Crystal, Symmetry, Case, Theory, Remark, Result
tetragonal Hf4GaPb, I422, -, r²SCAN, -, lowest optical phonon at the zone centre (negative if imaginary) 53.34 cm⁻¹
BaSrAg2S2Se, Cm, at 3 GPa, GGA-PBEsol, -, lowest optical phonon at the zone centre (negative if imaginary) 59.56 cm⁻¹
monoclinic Hf10PbSi, C2/m, -, r²SCAN, -, lowest optical phonon at the zone centre (negative if imaginary) 41.42 cm⁻¹
tetragonal Hf3TaCN3, P4/mmm, -, MACE-MPA-0 (machine-learned potential), -, lowest optical phonon at the zone centre (negative if imaginary) 87.43 cm⁻¹
rhombohedral BaIr2Cu, R3m, biaxially strained by -1.2% in the (0001) plane, PET-OMat-S (machine-learned potential), -, lowest optical phonon at the zone centre (negative if imaginary) 52.71 cm⁻¹
tetragonal LaPdZnGe2, I-4m2, "under biaxial strain of +2% in the (110) plane, other dimensions fixed", r²SCAN, -, lowest optical phonon at the zone centre (negative if imaginary) 21.99 cm⁻¹
tetragonal Sc2HfZnN, P4/mmm, -, GGA-PBEsol, -, lowest optical phonon at the zone centre (negative if imaginary) 118.1 cm⁻¹; resistivity from phonons at 300 K (in the basal plane) 27.75 μΩ cm; resistivity from phonons at 300 K (along c) 19.21 μΩ cm; electron-phonon coupling constant λ 0.210; electrons' mean free path at 300 K 8.844 nm
tetragonal MgGa2SiN4, I-42m, biaxially strained by -1.5% in the (001) plane, GGA-PBEsol, -, lowest optical phonon at the zone centre (negative if imaginary) 207.4 cm⁻¹; mean lattice thermal conductivity at 300 K 83.87 W/(m K); lattice thermal conductivity across the c axis at 300 K 86.35 W/(m K); lattice thermal conductivity along the c axis at 300 K 78.90 W/(m K); mean lattice thermal conductivity at 300 K with a single isotope of each element 89.57 W/(m K)
YNiHgGe2, I-4m2, -, HSE, -, lowest optical phonon at the zone centre (negative if imaginary) 33.29 cm⁻¹
Mg2V2O7, C2/m, -, GGA-PBEsol, doubtful: two programs disagree under PBEsol, lowest optical phonon at the zone centre (negative if imaginary) 82.86 cm⁻¹
rhombohedral Zn2BiS, R-3m, -, r²SCAN, -, lowest optical phonon at the zone centre (negative if imaginary) 55.00 cm⁻¹
Cu2SnSb, R-3m, -, MACE-MPA-0 (machine-learned potential), -, lowest optical phonon at the zone centre (negative if imaginary) 75.34 cm⁻¹
triclinic In2AlGaSe6, P1, under an applied pressure of 2 GPa, GGA-PBEsol, -, lowest optical phonon at the zone centre (negative if imaginary) 45.13 cm⁻¹
triclinic Te2O3F2, P-1, -, HSE06+D3(BJ), -, lowest optical phonon at the zone centre (negative if imaginary) 77.88 cm⁻¹
tetragonal MgAgBi, P4/nmm, -, PET-MAD-S 1.6 (machine-learned potential), -, lowest optical phonon at the zone centre (negative if imaginary) 25.38 cm⁻¹
Li2SrTiO4, I-42m, on the lattice of Li2BaTiO4, GGA-PBEsol, -, lowest optical phonon at the zone centre (negative if imaginary) 124.4 cm⁻¹; mean electronic relative permittivity 3.587; long-wavelength refractive index (mean over directions) 1.894; birefringence (extraordinary less ordinary index) 0.012
rhombohedral BaSr2Ga3Sn3H3, R3, -, MACE-MPA-0 (machine-learned potential), -, lowest optical phonon at the zone centre (negative if imaginary) 70.44 cm⁻¹
monoclinic CaC2N2Se2, C2/c, uniaxial [010] strain of +2.4%, HSE, -, lowest optical phonon at the zone centre (negative if imaginary) 44.74 cm⁻¹
trigonal CdZn5S4Se2, P3m1, under an applied pressure of 0.5 GPa, GGA-PBEsol, -, lowest optical phonon at the zone centre (negative if imaginary) 30.96 cm⁻¹; mean electronic relative permittivity 6.570; long-wavelength refractive index (mean over directions) 2.563
tetragonal Pb2FeO2F2, I4/mmm, -, HSE03, -, lowest optical phonon at the zone centre (negative if imaginary) -70.50 cm⁻¹
tetragonal Cs2MoF5, P4/mmm, biaxially strained by -1.5% in the (001) plane, GGA-PBEsol, not the ground state, lowest optical phonon at the zone centre (negative if imaginary) 45.70 cm⁻¹
tetragonal CdZn2STe2, I-4m2, -, Stillinger-Weber (force field), -, lowest optical phonon at the zone centre (negative if imaginary) 71.01 cm⁻¹
hexagonal BaAuSn, P63/mmc, "under biaxial strain of +1.5% in the (11-20) plane, other dimensions fixed", r²SCAN, -, lowest optical phonon at the zone centre (negative if imaginary) 36.75 cm⁻¹
tetragonal GaPSe4, P-42c, under an applied pressure of 1.5 GPa, HSE06+D3, -, lowest optical phonon at the zone centre (negative if imaginary) 46.77 cm⁻¹